Q: What does r2SCAN+rVV10 give for (Zn, La) co-substituted perovskite BaZrO3 (1 Zn on Zr sites and 2 La on Ba sites per 8 formula units) (lowest-energy config. found, stress = 0, SG P1, pseudocubic a ≤ b ≤ c) (remark: not checked against measurements; includes local shifts around the defects)?
A: The mean polar displacement Δ_Zr along a is 0.010 Å, the average polar displacement of Zr along b is 0.008 Å and the average polar displacement of Zr along c is 0.024 Å.